{"formula": "NiPtCo4", "sg": "Pmm2, No. 25", "xc": "PBEsol", "K_0 [GPa]": 242}
{"formula": "CsSrBiBr6", "sg": "P312", "case": "(11-20) surface, 3.8 Å film", "xc": "HISS", "electron affinity [eV]": 3.72}
{"formula": "Co7Zr4Ge6", "sg": "Im-3m, No. 229", "case": "antimony atom occupying a germanium lattice site, substitution level 1/12", "xc": "HSE06", "substitution energy [eV]": 0.98}
{"formula": "Mg3NbCo8", "sg": "P3m1", "case": "neutral Mg vacancy (next to 12 Co, 1 Mg and 3 Nb), 36-atom cell", "xc": "r2SCAN+rVV10", "remark": "doubtful", "cell spin magnetic moment [Bohr magnetons]": 36.33}